PET-MAD-S 1.6 (machine-learned potential) run on tetragonal BaGa4Pd3 (#123) finished: formation energy per atom = -0.59 eV atom⁻¹
DFT-PBEsol run on tetragonal B2Mn3 (#127) finished: compression modulus = 291 GPa
M06 run on HfSiO4 (I41/amd), Ge substituting for Si, 1 in 8 finished: calculated maximum gap around the Fermi energy = 7.894 eV, calculated E_LUMO − E_HOMO = 7.894 eV [experiment: undoped HfSiO4 (amorphous): band gap 6.0 eV]
rVV10+SOC run on trigonal AuPt2 (#164), (0001) surface, 20.9 Å slab finished: density of states N(E) averaged over approximately E_F ± 0.2 eV = 1.138 states/eV per atom
AM05 run on tetragonal CrTa3W4 (#123), Mo_Cr defect, 1/4 substitution finished: density of states N(E) averaged over approximately E_F ± 0.4 eV = 0.570 states/eV per atom
DFT-r2SCAN run on cubic AgBaSi (#198), Ca_Ba defect, 1/8 substitution finished: lattice parameter along the a axis = 6.867 Å, average distance from the dopant site to its 20 nearest neighbors = 3.845 Å, relative variation of the volume per atom = -1.680 %
optB86b-vdW run on rhombohedral GeMgO6Y2 (#148), (11-20) surface, 10.8 Å slab finished: ionisation energy = 6.42 eV
DFT-PBEsol run on tetragonal BeSe4Zn3 (#121), (100) surface, 13.8 Å slab finished: electron affinity (EA) = 4.99 eV
DFT-PBEsol run on monoclinic O8SeTe3 (#5) finished: calculated density = 5.736 g cm⁻³, lattice parameter along the a axis = 6.734 Å, lattice parameter b = 6.895 Å, cell length c = 7.355 Å, conventional-cell β = 90.42 degrees, Te–neighbour distance averaged over the 4 closest atoms = 2.020 Å
DFT-HSE06 run on tetragonal Hg3Se4Zn (#121) finished: electron band mass = 0.03 mₑ
DFT-HSE06 run on LiLa2TaO6 (R-3), (11-20) surface, 5.7 Å film finished: ionisation energy = 6.71 eV
TASK run on tetragonal N5NbY4 (#79), (110) surface, 10.6 Å slab finished: density of states N(E) averaged over approximately E_F ± 0.2 eV = 0.251 states/eV per atom
DFT-PBEsol run on monoclinic Cr3V4 (#8), (010) surface, 7.2 Å slab finished: surface energy = 3.40 J m⁻²
PET-MAD-S 1.6 (machine-learned potential) run on V2Mo2C3 (C2/m), (001) surface, 5.1 Å film finished: surface energy = 2.55 J m⁻²
DFT-r2SCAN run on monoclinic Nb5Ta2V5 (#10) finished: density of states N(E) averaged over approximately E_F ± 0.4 eV = 1.457 states/eV per atom
DFT-r2SCAN run on IrRh3 (Pm-3m), (111) surface, 6.6 Å film finished: density of states N(E) averaged over approximately E_F ± 0.2 eV = 1.560 states/eV per atom
DFT-r2SCAN run on AgCuHgSiS4 (I-4) finished: volume per atom = 20.7 Å3/atom
r²SCAN+SOC run on α-VIr (Cmmm), (100) surface, 8.6 Å film finished: surface energy = 3.41 J m⁻²
DFT-PBEsol run on WMo4Si3 (I4/mcm) (remark: without LO-TO splitting) finished: highest Γ-point phonon frequency = 470 cm-1
DFT-PBEsol run on zircon-type CrEuO4, (100) surface, 7.3 Å slab finished: WF = 4.66 eV
vdW-DF2 run on MnGa3 (P42/mnm) finished: total magnetic moment per atom = 0.25 μ_B/atom
DFT-PBEsol run on Sr2Zn3O5, (010) film, about 8 Å thick (on the ordered crystal's own axes), with Hg for the outermost Zn finished: ionisation energy = 4.55 eV
DFT-PBEsol run on Mg2Sc2Zr, (001)-oriented film, ~11 Å thick, indexed on the ordered crystal's axes, outermost Mg replaced by Li finished: density of states N(E) averaged over approximately E_F ± 0.2 eV = 0.996 states/eV per atom
DFT-r2SCAN run on WHfSiGe3 (C2) finished: density of states N(E) averaged over approximately E_F ± 0.4 eV = 0.263 states/eV per atom
DFT-PBEsol run on HfTaSi, (100) film, about 11 Å thick (on the ordered crystal's own axes), with Mo for the outermost Ta finished: WF = 4.22 eV
r²SCAN+SOC run on orthorhombic AlAu2 (#62), (001) surface, 4.4 Å slab (remark: doubtful) finished: density of states N(E) averaged over approximately E_F ± 0.2 eV = 0.488 states/eV per atom
DFT-r2SCAN run on monoclinic Ga2Pt2SrY (#12), neutral V_Sr defect, 24-atom supercell finished: density of states N(E) averaged over approximately E_F ± 0.4 eV = 0.563 states/eV per atom
DFT (LDA) run on CaZn (P63/mmc) finished: density of states N(E) averaged over approximately E_F ± 0.4 eV = 0.776 states/eV per atom
DFT-r2SCAN run on orthorhombic AlFeMgO4 (#74) (remark: not the ground state) finished: total magnetic moment per atom = 0.71 μ_B/atom [experiment: AlFeMgO4 (spinel, Fd-3m): saturation moment per atom 0.043 μB]
r²SCAN+SOC run on tetragonal AgAuZr2 (#123), (110) surface, 8.6 Å slab (remark: doubtful: it includes the strain energy of another functional's geometry) finished: surface energy = 1.44 J m⁻²
r²SCAN+rVV10 run on monoclinic NbNiPZr (#11), (010) surface, 8.9 Å slab finished: surface energy = 2.68 J m⁻²
DFT-r2SCAN run on tetragonal GeRh4Sb3Sr2 (#115) finished: lattice parameter along the a axis = 4.451 Å, cell length c = 10.71 Å